Simulation summary

fluorosilicate glass (SiOF) with 7% F (modelled as Si36F8O68), reaction Si-F + NH3 → Si-NH2 + HF of one molecule with one Si-F bond, at one 1.58 Å bond picked as typical, with the attacked Si bonded to F at 1.58, O at 1.60, O at 1.62 and O at 1.62 Å, and the leaving F to 1 Si
functional: rev-vdW-DF2 on r2SCAN+rVV10 geometries
remark: barely checked against measurements; the glass is a bond-switching model; probably about 0.2 eV too low, to judge by coupled cluster on molecules
reaction barrier measured from the free molecule and the empty glass: 0.86 eV
activation energy relative to the molecule's lowest-energy state next to the bond: 1.26 eV

pristine Mo(110), reaction Mo(C6H6)2 → C12H11Mo* + H* (by C-H scission) at a full inhibitor layer of acetylacetone (enol) (bound by Hacac → C5H7O2* + ½ H2; 3.3 per nm²), 1.54 nm² of surface per supercell
functional: rev-vdW-DF2//r2SCAN+rVV10
remark: not checked against measurements; a spectator ligand has slipped on or left its metal; a structure isn't fully relaxed
ETS relative to the separated reactants: 2.87 eV
TS energy on the inhibited surface relative to that on the uninhibited surface, each at its best site: 5.80 eV
ΔE_rxn (separated reactants → adsorbed products): 2.29 eV

amorphous SiO2 with 4.1 OH/nm², reaction [C2H3O2]* + Hf(NEtMe)4 → NEtMe* + [C2H3O2]Hf(NEtMe)3 (Hf(NEtMe)4 = tetrakis(ethylmethylamido)hafnium) at a full inhibitor layer of acetic acid (bound by AcOH + OH* → C2H3O2* + H2O; 3.4 per nm²), 1.45 nm² of surface per supercell
functional: optB88-vdW//r2SCAN+rVV10
remark: not checked against measurements; an unconfirmed saddle; one patch of a glass that a learned potential made; the slab has a lower form
ETS relative to the separated reactants: -0.61 eV
activation barrier relative to the adsorbed state: 0.69 eV

pristine W(110), reaction [C5H4N]* + Hf(NMe2)4 → NMe2* + [C5H4N]Hf(NMe2)3* (Hf(NMe2)4 = tetrakis(dimethylamido)hafnium) at a full inhibitor layer of pyridine (bound by pyridine → C5H4N* + ½ H2; 4.7 per nm²), 1.48 nm² of surface per supercell
functional: r2SCAN+rVV10
remark: not checked against measurements; from a constrained structure, not a true saddle
ETS relative to the separated reactants: 3.49 eV
activation barrier relative to the adsorbed state: 4.17 eV

clean GaN(10-10) with one Sc atom substituted at the nearest same-type surface site not bonded to the reaction site, reaction NH3(g) → NH2* + H* (dissociative adsorption; NH2 goes to the Ga atom and H to the N atom) at two bonded surface atoms (bare Ga and bare N), slab model with a 1.32 nm² lateral cell
functional: RPBE//r2SCAN+rVV10
remark: r2SCAN+rVV10 missed its lab check on barriers
ETS relative to separated reactants: -0.11 eV
Ea,rev: 2.04 eV

amorphous HfO2 with 6.7 OH/nm², reaction [C5H7O2]* + Ru(tmm)(CO)3 → [C5H7O2]Ru(tmm)(CO)2* + CO (Ru(tmm)(CO)3 = tricarbonyl(trimethylenemethane)ruthenium) at a full inhibitor layer of acetylacetone (enol) (bound by Hacac + OH* → C5H7O2* + H2O; 3.3 per nm²), less one molecule per cell,, 1.19 nm² of surface per supercell
functional: optB88-vdW//r2SCAN+rVV10
remark: not checked against measurements; an unconfirmed saddle; one patch of a glass that a learned potential made
ETS relative to the separated reactants: 1.41 eV
activation barrier relative to the adsorbed state: 2.07 eV

bare Ru(0001), reaction [C2H3O2]* + Hf(OtBu)4 → OtBu* + [C2H3O2]Hf(OtBu)3* (Hf(OtBu)4 = tetrakis(tert-butoxo)hafnium) at a full inhibitor layer of acetic acid (bound by AcOH → C2H3O2* + ½ H2; 7.6 per nm²), less one molecule per cell,, 1.57 nm² cell
functional: rev-vdW-DF2//r2SCAN+rVV10
remark: not checked against measurements; from a constrained structure, not a true saddle; its electronic state is in doubt
ETS relative to the separated reactants: 4.69 eV
activation barrier relative to the adsorbed state: 5.31 eV

pristine Pt(111), reaction MoO2Cl2 → MoO2Cl* + Cl* at a full inhibitor layer of ethanol (bound by EtOH → C2H5O* + ½ H2; 4.2 per nm²), less one molecule per cell,, 1.67 nm² of surface per supercell
functional: r2SCAN+rVV10
remark: not checked against measurements; a lower path may exist; from a constrained structure, not a true saddle; the top may be a constrained point on the way into the layer
ETS relative to the separated reactants: -0.43 eV
TS energy on the inhibited surface relative to that on the uninhibited surface, each at its best site: 1.16 eV

silicon (amorphous, hydrogenated, 10 at.% H, cell formula H12Si108), reaction Si-Si + H2 → Si-H + H-Si of one molecule with one Si-Si bond, attack on Si with 4 Si neighbours at one 2.37 Å bond chosen for a low-lying transition state, the departing Si having 4 Si neighbours at 84°, 121° and 131° to the bond
functional: r2SCAN on r2SCAN+rVV10 geometries
remark: barely checked against measurements; a learned potential made the glass; other bonds change too; some cells of the glass have a lower form; probably about 0.2 eV too low, to judge by coupled cluster on molecules; the highest of 2 saddles; a higher saddle may lie on the way
reaction barrier measured from the free molecule and the empty glass: 1.14 eV

amorphous Al2O3 with 7.2 OH per nm², reaction WF6 → WF5* + F* at a full inhibitor layer of acetic acid (bound by AcOH + OH* → C2H3O2* + H2O; 5.4 per nm²), less one molecule per cell,, 1.11 nm² cell
functional: rev-vdW-DF2//r2SCAN+rVV10
remark: not checked against measurements; a higher saddle may lie on the way; a surface atom is drawn up, over an unknown barrier; one patch of a glass that a learned potential made; the reference layer relaxed to a lower form; the slab has a lower form; the top may be a constrained point on the way into the layer
ETS relative to the separated reactants: 2.26 eV
TS energy on the inhibited surface relative to that on the uninhibited surface, each at its best site: 3.35 eV

OH-containing amorphous SiO2 (OH/Si molar ratio 1/6, cell composition Si36O75H6), reaction Si-O + HCl → Si-Cl + H-O of one molecule with one Si-O bond, attack at the Si of one SiO4 unit, 1.64 Å bond taken as typical, leaving O shared by 2 Si with a bridging angle of 132°
functional: r2SCAN+rVV10
remark: barely checked against measurements; the glass is a bond-switching model; probably about 0.2 eV too low, to judge by coupled cluster on molecules; the highest of 2 saddles; includes a lasting rearrangement of the glass
reaction barrier measured from the free molecule and the empty glass: 1.64 eV

(0001) surface of β-Si3N4 terminated by NH2 (6.0 nm⁻²) and NH (6.0 nm⁻²), etch step (*N)2SnF2 + HCl(g) → (*N)SnClF2 + *NH (HCl breaking the Sn-N back bond; once the site has reacted with 1 HF; Sn in place of the reacting Si atom; the site also has a dative bond to *NH2), simulation box with 1.50 nm² in-plane area
functional: HSE06-D3(BJ)//r2SCAN+rVV10
remark: r2SCAN+rVV10 missed its lab check on barriers; a higher saddle may lie on the way
TS energy relative to isolated reactants: 1.93 eV
reverse activation energy from an intermediate: 2.39 eV

clean TiSi2(001) with the C54 structure, reaction [C4H10O3P]* + Ru(tmm)(CO)3 → [C4H10O3P]Ru(tmm)(CO)2* + CO (Ru(tmm)(CO)3 = tricarbonyl(trimethylenemethane)ruthenium) at a full inhibitor layer of butylphosphonic acid (bound by BuPO3H2 → PC4H10O3* + H*; 3.8 per nm²), less one molecule per cell,, 1.57 nm² of surface per supercell
functional: r2SCAN+rVV10
remark: not checked against measurements; an unconfirmed saddle; the slab has a lower form
ETS relative to the separated reactants: 1.05 eV
activation barrier relative to the adsorbed state: 1.85 eV

model native oxide of Cu: Cu2O(100), bridging OH coverage 5.6 per nm², reaction [C2H3O2]* + MoCl5 → Cl* + [C2H3O2]MoCl4* at a full inhibitor layer of acetic acid (bound by AcOH + OH* → C2H3O2* + H2O; 5.6 per nm²), less one molecule per cell,, 1.43 nm² of surface per supercell
functional: optB88-vdW//r2SCAN+rVV10
remark: not checked against measurements; from a constrained structure, not a true saddle; the constraint may raise the top
ETS relative to the separated reactants: -0.66 eV
activation barrier relative to the adsorbed state: 0.41 eV

Si(100)-(2×1) slab fully Cl-capped at the dimers, one Cl per dimer atom, etch step Cl(g) → Cl (on its neighbour Si), with the surface's Ge-Si (the named bond) parted (the first reaction of Cl• near the Ge-Si dimer bond of (*Si)2(*SiCl)GeCl; Ge in place of the reacting Si atom), periodic surface cell, 1.18 nm² in area
functional: RPBE//r2SCAN+rVV10
remark: r2SCAN+rVV10 missed its lab check on barriers; another bond may react more easily; its electronic state is in doubt; semilocal DFT tends to lower or remove radicals' barriers; the etchant has already bound at the start; the path was followed in a higher electronic state; the saddle may be that of another motion; without the halogen atom's spin-orbit coupling
transition state energy with respect to the separated reactants: -0.48 eV

pristine Cu(111), reaction RuO4 → RuO3* + O* at a full inhibitor layer of 1-hexyne (bound by BuCCH → C6H9* + ½ H2; 6.1 per nm²), 1.48 nm² of surface per supercell
functional: rev-vdW-DF2//r2SCAN+rVV10
remark: not checked against measurements; from a constrained structure, not a true saddle; the inhibitors move aside, over an unknown barrier; the top may be a constrained point on the way into the layer
ETS relative to the separated reactants: 0.52 eV
TS energy on the inhibited surface relative to that on the uninhibited surface, each at its best site: 2.31 eV